| formula | space group | method | result |
|---|---|---|---|
| Pt$_4$Ca$_2$GeAs$_3$ | #115 | r2SCAN | occupation n_4s per As atom 1.7; normalized first moment of the occupied As 4s projected density of states about E$_F$ -11.94 eV; occupation n_4p per As atom 3.7; normalized first moment of the occupied As 4p projected density of states about E$_F$ -4.54 eV |
| ZnAu$_2$LaSi | #119 | r2SCAN | occupation n_3d per Zn atom 10; normalized first moment of the occupied Zn 3d projected density of states about E$_F$ -7.71 eV; occupation n_3p per Si atom 3.2; normalized first moment of the occupied Si 3p projected density of states about E$_F$ -3.49 eV |
| InAgRhLa$_2$ | #11 | r2SCAN | occupation n_5d per La atom 2.1; normalized first moment of the occupied La 5d projected density of states about E$_F$ -2.05 eV; occupation n_4f per La atom 0.2; normalized first moment of the occupied La 4f projected density of states about E$_F$ -1.81 eV; occupation n_4d per Rh atom 8.3; normalized first moment of the occupied Rh 4d projected density of states about E$_F$ -2.57 eV |
| Pd$_3$RhZr$_8$ | #123 | r2SCAN | occupation n_4d per Zr atom 3.0; normalized first moment of the occupied Zr 4d projected density of states about E$_F$ -1.74 eV; occupation n_4d per Rh atom 8.3; normalized first moment of the occupied Rh 4d projected density of states about E$_F$ -2.96 eV; occupation n_4d per Pd atom 9.2; normalized first moment of the occupied Pd 4d projected density of states about E$_F$ -3.82 eV |